r2SCAN+rVV10 run on AgV2O2F5 (I4/mmm) finished: maximum on-site magnetic moment = 0.72 μ_B, μ_0M = 0.00 T, ferromagnetic stabilization energy relative to the lowest competing magnetic order = -19 meV per magnetic atom
vdW-DF-cx run on La2SbI2 (P-3m1) finished: crystallographic density D_x = 5.66 g/cc, DOS at the Fermi level = 0.39 per eV per atom
r²SCAN run on LiMn2Ge (lithium manganese germanide) (P4/nmm) finished: magnetization M = 0.00 μB/atom
r2SCAN+U+rVV10 run on SrFeScO4 (strontium iron scandium oxide) (P-1) finished: magnetization M = 0.00 μB/atom
r²SCAN run on FrCuF3 (francium copper fluoride) (C2/c) finished: crystallographic density D_x = 6.36 g/cc, formation energy with respect to competing phases = -5 meV atom⁻¹
r²SCAN run on Li5Sn intermetallic (Cmcm) finished: crystallographic density D_x = 2.37 g/cc, cohesive energy = 2.18 eV per atom, DOS at the Fermi level = 0.33 per eV per atom
r2SCAN+rVV10 run on RbCr2AsTe2 (P-6m2) finished: V/N = 25.3 Å³ per atom
r2SCAN+rVV10 run on Ba2EuO3 (barium europium oxide) (R-3m) finished: V/N = 18.7 Å³ per atom